DFT results

compound, case, method, remark, result
amorphous SiO2 with 4.1 OH per nm², "reaction O-H* + MoO2Cl2 → O-MoO2Cl* + HCl at a full inhibitor layer of CF3COOH (bound by CF3COOH + OH* → C2O2F3* + H2O; 3.4 per nm²), less one molecule per cell,, 1.45 nm² cell, gas at 10 Pa", transition-state theory on optB88-vdW//r2SCAN+rVV10, not checked against measurements; one patch of a glass that a learned potential made; the slab has a lower form; with estimated vibrations, Arrhenius activation energy for reaction from the adsorbed state (400 °C) 0.96 eV; log10 of the forward rate constant from the adsorbed state (s⁻¹) at 400 °C 4.3; log10 of the reverse rate constant in s⁻¹ at 400 °C 8.5; log10 of the reaction probability at 400 °C -7.3
reaction Ru(tmm)(CO)3* + O* → Ru(CH2C(CH)CH2)(CO)3* + OH* on Ru(0001) precovered with 10.1 O per nm², "1.59 nm² cell, tmm: trimethylenemethane", RPBE//rev-vdW-DF2, -, Ea relative to separately adsorbed reactants 1.88 eV
pair of neutral Ge and Pb atoms in vacuum, "state: lowest found, energy reference: free atoms", scalar-relativistic LDA, "not checked against measurements; lacks spin-orbit coupling, which matters here", interatomic potential at 1.1 Å 132.9 eV; interatomic potential at 1.2 Å 82.99 eV; interatomic potential at 1.3 Å 52.01 eV; interatomic potential at 1.4 Å 32.40 eV; interatomic potential at 1.5 Å 19.78 eV; interatomic potential at 1.6 Å 11.58 eV
Mn at the Σ5 (001) twist grain boundary in fcc Rh, "substituting for Rh, 2.77 solute atoms per nm²", PBEsol + Landauer transport, the same calculation in r2SCAN missed its lab check on pure metals' clean boundaries; what a magnetic solute adds depends strongly on the functional; may not be converged, "specific resistance, ↑ spin channel only 0.946 fΩ m²; specific resistance for spin-down electrons 1.08 fΩ m²"